beta-Si$_{3}$N$_{4}$, Ti interstitial defect (Ti$_{\mathrm{i}}$), total magnetization (μB): 3 for q = +1, 2 for q = 0; DFT-r2SCAN (remark: one charge is never the lowest (negative U)); mass-weighted displacement ΔQ between the charge states (+1/0): 1.10 amu^½ Å; largest displacement of an atom between the charge states (+1/0): 0.10 Å
H atom elimination from IrHCl3 upon gas-phase electron capture to leave the IrCl3⁻ anion; CCSD(T)//ωB97X-D3(BJ) (remark: not checked against measurements; a ground state's spin is unsure); thermochemical threshold energy at 0 K: -0.81 eV
an isolated pair of neutral Zn and Kr atoms, lowest electronic state found, head-on collision, by centre-of-mass energy; scalar-relativistic r2SCAN (remark: not checked against measurements); distance of closest approach (at 1 eV): 2.396 Å; distance of closest approach (at 3 eV): 2.009 Å; distance of closest approach (at 10 eV): 1.636 Å; distance of closest approach (at 30 eV): 1.339 Å; distance of closest approach (at 100 eV): 1.041 Å; distance of closest approach (at 300 eV): 0.811 Å
cyclo[CH(O)CH2CH2CHCHCH] adsorbed on Mo(110); r2SCAN+rVV10//rev-vdW-DF2 (remark: the same calculation in rev-vdW-DF2 missed its lab check); formation energy (against H2O(g), CH4(g) and H2(g)): 3.86 eV